Calculations on Y2Ni3InGe4 in P-4m2 with HSE (remark: doubtful) yield a D(E) averaged from about 0.2 eV below to about 0.2 eV above E_F of 0.250 states/eV per atom. Calculations on monoclinic Rh4Ni3 intermetallic in Cm (under 7.5 GPa pressure) with optPBE-vdW yield a D(E) averaged from about 0.2 eV below to about 0.2 eV above E_F of 1.613 states/eV per atom, a spin polarisation in the vicinity of the Fermi level of -9.76 % and a largest local magnetic moment (spin contribution) of 0.488 Bohr magnetons. Calculations on tetragonal TiFePt2 intermetallic in I4/mmm with PBEsol+SOC yield a D(E) averaged from about 0.2 eV below to about 0.2 eV above E_F of 0.640 states/eV per atom, a largest local magnetic moment (spin contribution) of 2.599 Bohr magnetons and a largest magnitude of the atomic orbital moment μ_L of 0.067 Bohr magnetons. Calculations on NiCu2 in Cmcm with LDA yield a D(E) averaged from about 0.2 eV below to about 0.2 eV above E_F of 0.474 states/eV per atom. Calculations on trigonal PdCuIn2Bi4 intermetallic in P3m1 with GGA-PBEsol yield a D(E) averaged from about 0.2 eV below to about 0.2 eV above E_F of 0.588 states/eV per atom. Calculations on tetragonal Hf5Zn3 intermetallic in P4/mmm with N12 yield a D(E) averaged from about 0.2 eV below to about 0.2 eV above E_F of 0.665 states/eV per atom. Calculations on trigonal RuRh2Al3 intermetallic in P-3m1 with vdW-DF-cx yield a D(E) averaged from about 0.2 eV below to about 0.2 eV above E_F of 0.196 states/eV per atom. Calculations on monoclinic Fe3Ir5CoNi intermetallic in Pm with TM (remark: doubtful: the cells may be in different spin or electronic states, so their differences needn't come from the stated change) yield a D(E) averaged from about 0.2 eV below to about 0.2 eV above E_F of 1.074 states/eV per atom, a spin polarisation in the vicinity of the Fermi level of 0.11 % and a largest local magnetic moment (spin contribution) of 2.337 Bohr magnetons. Calculations on hexagonal calcium nickel silicide CaNiSi2 in P6_3/mmc (+1% [0001] uniaxial strain) with rev-vdW-DF2 yield a D(E) averaged from about 0.2 eV below to about 0.2 eV above E_F of 0.312 states/eV per atom. With GGA-PBEsol, we obtain for orthorhombic AsSTa in Immm a D(E) averaged from about 0.2 eV below to about 0.2 eV above E_F of 0.625 states/eV per atom. Calculations on rhombohedral AlB2N5Sc2 in R3m (under 1.5 GPa pressure) with LDA yield a D(E) averaged from about 0.2 eV below to about 0.2 eV above E_F of 0.420 states/eV per atom. Calculations on orthorhombic ordered Si2.5Ge0.5C2 in Imm2 (ε = +2% along [100], all other strain components zero) with LAK yield a D(E) averaged from about 0.2 eV below to about 0.2 eV above E_F of 0.072 states/eV per atom. Calculations on tetragonal FeCoPt4Ni4 intermetallic in P4mm with optB88-vdW yield a D(E) averaged from about 0.2 eV below to about 0.2 eV above E_F of 1.304 states/eV per atom, a spin polarisation in the vicinity of the Fermi level of -51.54 % and a largest local magnetic moment (spin contribution) of 2.755 Bohr magnetons. Calculations on tetragonal MgRh4CoGa2 intermetallic in P4/mmm ([001], [110] shear strain component = +3.6%) with GGA-PBEsol yield a D(E) averaged from about 0.2 eV below to about 0.2 eV above E_F of 0.783 states/eV per atom, a spin polarisation in the vicinity of the Fermi level of -59.63 %, a largest local magnetic moment (spin contribution) of 1.970 Bohr magnetons, a strain energy per atom of 5.994 meV atom⁻¹ and a shear stress σ_s of 4.015 GPa. Calculations on trigonal vanadium carbide V2C in P-3m1 (in the unit cell of Ta2C) with GGA-PBEsol yield a D(E) averaged from about 0.2 eV below to about 0.2 eV above E_F of 1.041 states/eV per atom, a Fermi velocity averaged over the Fermi surface of 1.540 10⁵ m/s, an elastic stiffness coefficient c11 of 23.12 GPa, an elastic stiffness coefficient c12 of -200.6 GPa, an elastic stiffness coefficient c13 of -130.1 GPa and an elastic stiffness coefficient c33 of -0.48 GPa. With WC, we obtain for orthorhombic Sb3Sc4Se in Cmmm (ε_biax = +1% in the (001) plane) a D(E) averaged from about 0.2 eV below to about 0.2 eV above E_F of 0.338 states/eV per atom. Calculations on rhombohedral iridium boride Ir4B in R-3m (in the unit cell of Pt4B) with HSE yield a D(E) averaged from about 0.2 eV below to about 0.2 eV above E_F of 0.455 states/eV per atom. With r2SCAN+SOC, we obtain for tetragonal CSi3 in P-4m2 a D(E) averaged from about 0.2 eV below to about 0.2 eV above E_F of 0.084 states/eV per atom. With HSE, we obtain for tetragonal Ba2InBi5 intermetallic in I4mm a D(E) averaged from about 0.2 eV below to about 0.2 eV above E_F of 0.556 states/eV per atom. Calculations on Ta2Cr in I4/mmm (-0.5% uniaxial strain along [110]) with LDA yield a D(E) averaged from about 0.2 eV below to about 0.2 eV above E_F of 1.159 states/eV per atom and a Fermi velocity averaged over the Fermi surface of 3.805 10⁵ m/s. With GGA-PBEsol, we obtain for Ga2GeO in I-42d (on the lattice of Al2GeO) (remark: doubtful: the average over energy may be far from the value at the Fermi level itself, and can even change the other way) a D(E) averaged from about 0.2 eV below to about 0.2 eV above E_F of 0.055 states/eV per atom. With GGA-PBEsol, we obtain for monoclinic indium bismuth antimonide In2BiSb in P2_1/m (ε_biax = +0.75% in the (100) plane) (remark: doubtful) a D(E) averaged from about 0.2 eV below to about 0.2 eV above E_F of 0.340 states/eV per atom and a strain energy per atom of 0.528 meV atom⁻¹. Calculations on tetragonal Ti2Ta5 intermetallic in I4/mmm with SG4 yield a D(E) averaged from about 0.2 eV below to about 0.2 eV above E_F of 1.645 states/eV per atom. Calculations on tetragonal Zr4MoIr3 intermetallic in I4/mmm with r2SCAN+SOC yield a D(E) averaged from about 0.2 eV below to about 0.2 eV above E_F of 0.417 states/eV per atom. With LDA (VWN), we obtain for tetragonal La5Ag4Sn intermetallic in P4/mmm a D(E) averaged from about 0.2 eV below to about 0.2 eV above E_F of 1.114 states/eV per atom. With HSE, we obtain for monoclinic ScAg5 intermetallic in C2/m (ε_biax = +2% in the (010) plane) a D(E) averaged from about 0.2 eV below to about 0.2 eV above E_F of 0.409 states/eV per atom and an average in-plane stress (tensile positive) of 0.905 GPa. With SCAN, we obtain for trigonal nickel palladium indium antimonide NiPd3InSb in P3m1 a D(E) averaged from about 0.2 eV below to about 0.2 eV above E_F of 0.540 states/eV per atom. With GGA-PBEsol, we obtain for CeSF in P4/nmm (+1.5% biaxial strain in the (001) plane, other dimensions held) a D(E) averaged from about 0.2 eV below to about 0.2 eV above E_F of 2.488 states/eV per atom, a spin polarisation in the vicinity of the Fermi level of 96.27 %, a largest local magnetic moment (spin contribution) of 0.888 Bohr magnetons, a strain energy per atom of 4.942 meV atom⁻¹ and an average in-plane stress (tensile positive) of 3.130 GPa. Calculations on ScAuGa in C2/m with TM yield a D(E) averaged from about 0.2 eV below to about 0.2 eV above E_F of 0.424 states/eV per atom. Calculations on orthorhombic LaIrPd intermetallic in Imma ((001) plane strained biaxially by +4.5%, remaining dimensions unchanged) with HSE yield a D(E) averaged from about 0.2 eV below to about 0.2 eV above E_F of 0.514 states/eV per atom, a strain energy per atom of 67.04 meV atom⁻¹ and an average in-plane stress (tensile positive) of 11.02 GPa. Calculations on trigonal AlIn2P2Sb in P-3m1 with r²SCAN yield a D(E) averaged from about 0.2 eV below to about 0.2 eV above E_F of 0.344 states/eV per atom. With GGA-PBEsol, we obtain for rhombohedral Co4CuAl5 intermetallic in R-3m a D(E) averaged from about 0.2 eV below to about 0.2 eV above E_F of 0.549 states/eV per atom.